Calculated properties

Q: What does HSE06 give for a free-standing 2D crystal of CuBr (copper(I) bromide) (on the lattice of CuI)?
A: The electron affinity is 3.17 eV.

Q: What does HSE06@PBE give for a sheet of GeSe (+6% uniaxial strain along a shortest lattice vector)?
A: The electron affinity is 3.64 eV.

Q: What does LDA give for a sheet of BiAsSeTe2 (on the lattice of BiSbSeTe2)?
A: The electron affinity is 5.13 eV.

Q: What does PBE give for a free-standing 2D crystal of PbPS3?
A: The electron affinity is 4.06 eV.

Task: estimate the r²SCAN result for a free-standing 2D crystal of ordered AlSe0.5S0.5.
Answer: electron affinity 3.85 eV

Task: estimate the PBEsol result for a free-standing 2D crystal of HfS2 (hafnium disulfide).
Answer: electron affinity 5.18 eV

Q: What does PBEsol give for a sheet of WCrO6 (remark: doubtful)?
A: The electron affinity is 7.95 eV.

Q: What does PBE give for a free-standing 2D crystal of Sb2SeTe2 (+1% uniaxial strain along a shortest lattice vector)?
A: The electron affinity is 4.47 eV.